DFT results

| crystal | space group | system | functional | remark | surface energy γ [J/m2] |
|---|---|---|---|---|---|
| rhombohedral LaAlO3 | R-3c | (12-32) face | r2SCAN+rVV10 | - | 1.87 |
| pyrochlore Sm2Zr2O7 | - | (211) face | DFT-r2SCAN | - | 1.78 |
| Ni2GaS3 | Pnma | (100) face | DFT-r2SCAN | - | 0.52 |
| Sc4As3 | I-43d | (211) surface | DFT-r2SCAN | - | 1.21 |
| BaAgIn4 | Cmcm | (041) face | DFT-r2SCAN | perhaps lowered by a distortion | 0.59 |
| Zr4Zn2O | C2/m | (20-3) face | DFT-r2SCAN | - | 1.74 |
| Mo2RuB2 | Pnnm | (210) face | DFT-r2SCAN | - | 3.17 |
| TiPd2 | I4/mmm | (103) face | DFT-r2SCAN | - | 1.87 |
| In2MoO6 | P42/mnm | (100) face | DFT-r2SCAN | - | 0.87 |
| Mg7Pt2Au2 | I4/mmm | (110) face | DFT-r2SCAN | - | 0.93 |
| WNi4 | I4/m | (121) surface, no spin | DFT-r2SCAN | - | 2.63 |
| CaMo2O4 | Fd-3m | (210) face | r2SCAN+U | - | 1.65 |
| PdRu2Nb4Te12 | C2/m | (40-1) surface | r2SCAN+rVV10 | - | 0.31 |
| Ca8ZrTi7O24 | I4/m | (100) face | DFT-r2SCAN | - | 1.31 |
| Li2HgSiSe4 | I-42m | (112) face | DFT-r2SCAN | - | 0.40 |
| Li2Sr2Nb3O10 | I4/mmm | (001) surface | r2SCAN+rVV10 | - | 0.99 |
| Sr3Bi5 | Fdd2 | (101) face | DFT-r2SCAN | - | 0.41 |
| YW7S16 | R3m | (001) face | r2SCAN+rVV10 | - | 0.19 |
| CaZn7Sn8As16 | I-4 | (100) face | DFT-r2SCAN | - | 0.62 |
| NdMgHg | P-62m | (20-21) face | DFT-r2SCAN | - | 1.01 |
| PaAu2 | P6/mmm | (0001) surface | r2SCAN+rVV10 | - | 1.86 |
| Y2Cu2Zn | Immm | (001) face | r2SCAN+rVV10 | - | 1.41 |
| Ta3Ga2N | P4132 | (210) face | r2SCAN+rVV10 | - | 2.41 |
| Sr8Zr7WO24 | P-1 | (11-1) surface | DFT-r2SCAN | - | 1.31 |